Computed values

Compound, Space group, Functional, Magnetic moment per atom [μB/atom]
Rh3Bi2S2, "C2/m, #12", DFT-r2SCAN, 0.0